the reaction SiI3N(C(CH3)(NCH3))(CH3)* → SiI2N(C(CH3)(NCH3))(CH3)* + I* on Co/Si-terminated CoSi2(110); harmonic transition-state theory on RPBE//rev-vdW-DF2 (remark: the saddle has no imaginary mode on a rigid slab; DFT didn't follow the whole path); lg(k$_{rev}$/s⁻¹) at 300 °C, site-normalised, unit coverages: -9.6; log10 of the probability of reaction per surface impingement from the gas at 300 °C: -21.4
MoO$_{2}$I$_{2}$* dissociation to MoOI$_{2}$* + O* on O/Mo(110) with an initial coverage of 10.7 O atoms/nm², 1.12 nm² cell; harmonic transition-state theory on RPBE//rev-vdW-DF2 (remark: the layer has a lower arrangement that the search missed; the barrier may be far too high, as the path may not begin at the reactant's lowest pose; the layer rearranges into a higher form than its reference, and a lower one may exist); log10 of the reactive sticking probability at 300 °C, assuming no blocking by the layer: -2.7
zinc-blende ZnSe in F-43m, vacancy of Se, net spin 1 μB at charge +1 and 0 μB at charge 0; DD-r2SCAN + one-dimensional multiphonon theory with HSE06 coupling (remark: one charge is never the lowest (negative U); one vibration describes it poorly; from an extrapolated curve; other routes probably dominate; such values missed their lab check badly, and real capture can be far faster); hole capture cross-section σ$_{p}$ at 300 K via direct multiphonon emission, defect charge q = 0 before capture: 3.1e-15 cm²
monoclinic hafnium oxide in P2$_{1}$/c, #14, Zr$_\text{Hf}$-Si$_\text{Hf}$, charge +1, spin 1/2, about C1 symmetry, nucleus: O with 3 Hf at 2.07 to 2.18 Å and 1 O at 2.18 Å, with the most spin; r2SCAN on HSE06 geometries (remark: in a test radical the isotropic part was over 25% off the all-electron value); ¹⁷O isotropic hyperfine coupling constant: -93.7 MHz; electron–nuclear dipolar coupling constant T for ¹⁷O (A∥ = A$_{iso}$ + 2T): -78.0 MHz
aqueous cleavage of the Si-N bond of SiCl(OH)2-NHSiH3 (a cluster model of nitride with leftover Cl) by HF with HCl, 3 further explicit waters, etchant at 1 mol/L, its parts already together, associative path; ωB97M-V/C-PCM//B3LYP-D4 (remark: this method missed its lab check); reactant-complex free energy at 25 °C, referenced to the free reactants: 14.6 kJ mol⁻¹; free energy of the Si–F bond-forming transition state TS1 relative to the isolated reactants at 25 °C: 39.7 kJ mol⁻¹; ΔG(INT) vs. separated reactants (adduct, 25 °C): -26.6 kJ mol⁻¹; Gibbs free energy of TS2 (Si–N bond cleavage) relative to the separated reactants at 25 °C: -5.3 kJ mol⁻¹; product-complex free energy at 25 °C, referenced to the free reactants: -75.2 kJ mol⁻¹
AlCl₃ on the Al/Ru-terminated (110) surface of RuAl; detailed balance with unit sticking on r2SCAN+rVV10//rev-vdW-DF2 (remark: the same calculation in rev-vdW-DF2 missed its lab check on binding energies; the slab's lower magnetic state isn't used); log10 of the thermal desorption rate constant k$_{des}$ in s⁻¹ at 200 °C: -10.5; log10 of the thermal desorption rate constant k$_{des}$ in s⁻¹ at 300 °C: -5.9; log10 of the thermal desorption rate constant k$_{des}$ in s⁻¹ at 400 °C: -2.7
amorphous mixed oxide of indium, gallium and zinc in the atomic proportions 1:2:1, hydroxyl's O at an O vacancy holding two H (charge +2); r2SCAN ΔSCF (remark: a learned potential made the glass; without the cell's charged background, about 0.2 eV higher per unit of positive charge; some sites include a lasting rearrangement of the glass); mean O 1s core-level binding-energy shift over 8 sites (relative to the O mean in the defect-free film): 1.47 eV; O 1s core-level binding energy shift relative to the O average in the defect-free film (minimum over 8 sites): 0.86 eV; highest of 8 site-resolved oxygen 1s binding-energy shifts, with the oxygen mean in the defect-free film taken as zero: 2.08 eV
hydrogen-terminated germanium (110) with one Ge-H bond per top-layer atom, etch step (*Ge)(*GeH)2GeH + N2O(g) → (*GeH)2GeH-O-*Ge + N2(g) (N2O inserting O into the Ge-Ge back bond), 1.36 nm² cell; rev-vdW-DF2//r2SCAN+rVV10 (remark: r2SCAN+rVV10 missed its lab check on barriers); energy barrier from the adsorbed reactants to the transition state: 2.10 eV; transition state energy E$_{TS}$ referenced to the free reactants: 1.97 eV; activation energy of the reverse reaction starting from the adsorbed products: 4.24 eV; overall E$_{a}$ (max. rise from any state to a later one, incl. desorption): 2.10 eV
a-In-Zn-O (cation ratio In:Zn = 2:1), In atom (neighbours O at 2.01, 2.15, 2.35, 2.36 and 2.50 Å; H at 1.76 Å; nearest metal Zn at 3.07 Å; 1.76 Å from the defect) at an O vacancy holding one H (charge -1; as H on metal; the missing O was bonded to 3 In and 1 Zn; nearest metals In at 1.9 Å, In at 2.1 Å, In at 2.6 Å, Zn at 2.7 Å and In at 2.9 Å); LAK ΔSCF on r2SCAN geometries (remark: not checked against measurements; a learned potential made the glass; it may ionize in a larger cell; metals trap two of the electrons, and in HSE06 such forms are almost never as stable as charge +1; without the cell's charged background, about 0.2 eV higher per unit of positive charge); ΔBE(In 3d) relative to the In mean in the defect-free film: -0.25 eV
gaseous Si(CH2tBu)F3, name: trifluoro(neopentyl)silane; binary-encounter-Bethe (BEB) theory on G0W0 levels//ωB97X-D3(BJ) (remark: this method missed its lab check); maximum total EI cross section: 19.2 Å²
KNbO$_{3}$ crystallized in a perovskite lattice, (111) film at 0% biaxial strain, space group Cm; GGA-PBEsol (remark: not checked against measurements; functionals give different space groups); minimum Γ-point optical phonon wavenumber (20-atom cell, without LO/TO splitting): 107 cm-1; maximum optical phonon frequency at Γ (20-atom cell, LO–TO splitting neglected): 888 cm-1
an O vacancy near the interface of amorphous HfO2 on amorphous Al2O3, 1.9 Å into the amorphous Al2O3 from interface 1, at a site bonded to 3 Al; TASK (remark: one site in one model; shallow levels aren't counted; a lower structure may be missing); preferred charge state for a Fermi level at the valence band top of amorphous HfO$_{2}$: 2 e; stable charge state at the CBM of amorphous HfO$_{2}$: 0.00 e